First-principles data

HgK4As2 (R-3m), (0001) slab, terminated by K over As, from the bulk band edges by HSE06 → CBM depth below vacuum 1.4 eV
SnBa2SbSe5 (Cmc21), (132) slab, terminated by Sn over Sb and, on the other side, terminated by Se over Se by r²SCAN+rVV10 → averaged surface energy E_surf 0.39 J/m2, mean tensile surface stress averaged over in-plane directions 0.3 N/m
Li2ZnSnSe4 (Pc), F on Se's site, site 2a at 0.38 0.33 0.25 by r²SCAN with HSE06 band edges (remark: further charges may be stable) → zero-phonon line for hole capture in charge state -1 1.30 eV, Franck-Condon shift dFC for capture of a hole by a center of charge -1 0.50 eV, mean energy of the phonons coupled to hole capture by a centre of charge -1 23 meV, lower bound on the HR factor for hole capture at charge -1 21.4, classical energy barrier for hole capture by multiphonon emission at charge -1 0.32 eV, PL peak position for radiative hole capture by the -1 charge state 0.80 eV
orthorhombic SnCaO3, Sn-site vanadium by HSE06 → transition level ε(+/0) measured from the VBM 2.12 eV, donor ionization energy (+/0) 2.06 eV, acceptor ionization energy (0/-) 3.22 eV, transition level ε(0/-) measured down from the CBM 0.97 eV
Ba2NdRuO6 (C2/m), (100) surface, ending in O over 2 Ba and, on the other side, ending in 2 O over NdRu by r2SCAN → averaged surface energy E_surf 1.00 J/m2, ESS − EV (filled surface states) 0.39 eV, mean tensile surface stress averaged over in-plane directions 1.0 N/m
Cs2HgO2 (I4/mmm), (001) surface, ending in Cs over O by r²SCAN+rVV10 → tensile surface stress τ averaged over in-plane directions 0.8 N/m
Ti7P4 (C2/m), (100) surface, ending in Ti over Ti and TiP by r2SCAN → tensile surface stress τ averaged over in-plane directions 0.9 N/m
AlGeP (P3m1), vacant Al site (Va_Al), site 1a at 0 0 0 by r²SCAN with HSE06 band edges (remark: further charges may be stable) → FWHM at 300 K of the luminescence from hole capture by a centre of charge -1 0.27 eV